First-principles data

Crystal & Space group & Functional & Result \\
\hline
CdGa$_{4}$P$_{4}$S & R3m, no. 160 & HSE06 & formation energy -0.6 eV/atom \\
Ga8SiO14 & Pmc21 & r²SCAN with independent particles and HSE06's gap, at long wavelengths & long-wave birefringence by independent particles 0.025; long-wave refractive index by independent particles 1.73 \\